Relaxed structures from a DFT study of the aqueous oxidation of the Si-Si bond of Si(SiH3)(OH)2-SiH3 (a cluster model of silicon) by Br2; 3 further explicit waters, one-step oxidation

They can include metastable forms and fragments. Learned potentials proposed many of the starting structures.

The reactants' complex (2 Br, 14 H, 5 O and 3 Si atoms, singlet), relaxed in B3LYP-D4 in a continuum of water:
24
pbc="F F F"
O -0.832 0.044 0.798
Si 0.797 -0.316 0.817
O 1.466 -0.2 -0.689
Si 1.953 1.254 2.136
Si 0.872 -2.537 1.597
Br -0.874 2.001 -4.56
Br -1.116 2.378 -2.234
O -2.194 -1.375 -1.189
O -1.363 2.678 0.358
O 0.179 -1.706 -2.528
H -1.084 0.994 0.693
H 1.056 -0.746 -1.415
H 1.712 2.631 1.623
H 3.417 0.993 2.114
H 1.487 1.193 3.547
H 0.095 -3.43 0.693
H 0.299 -2.644 2.965
H 2.276 -3.028 1.642
H -2.831 -0.79 -1.626
H -1.817 -0.839 -0.454
H -2.22 3.074 0.59
H -0.693 3.291 0.704
H 0.152 -1.313 -3.413
H -0.737 -1.607 -2.167

The products' complex (2 Br, 14 H, 5 O and 3 Si atoms, singlet), relaxed in B3LYP-D4 in a continuum of water:
24
pbc="F F F"
O 1.526 0.302 0.837
Si 1.682 -0.471 -0.608
O 0.488 -0.055 -1.621
Si 1.765 -2.779 -0.274
Si -0.567 1.028 -2.294
Br 1.301 3.448 0.528
Br 3.631 0.209 -1.559
O -1.594 2.405 1.633
O -2.187 -1.613 0.735
O -0.808 0.044 2.125
H 1.531 1.306 0.815
H -2.213 2.393 0.885
H 0.488 -3.24 0.328
H 1.965 -3.434 -1.59
H 2.897 -3.102 0.629
H -1.478 1.546 -1.25
H 0.185 2.136 -2.924
H -1.342 0.294 -3.32
H -0.769 2.818 1.272
H -2.397 -1.247 -0.14
H -1.185 0.999 1.942
H -1.673 -2.417 0.553
H -1.36 -0.622 1.569
H 0.112 0.053 1.728

A reactant or product on its own (1 Br, 5 H, 2 O and 2 Si atoms, singlet), relaxed in B3LYP-D4 in a continuum of water:
10
pbc="F F F"
O -1.532 -0.33 -1.06
Si -0.421 -0.403 0.141
O -1.003 0.051 1.603
Si 1.407 0.94 -0.409
Br 0.249 -2.579 0.317
H -2.326 -0.888 -1.051
H -1.736 -0.426 2.027
H 0.969 2.353 -0.537
H 1.97 0.466 -1.697
H 2.423 0.818 0.664
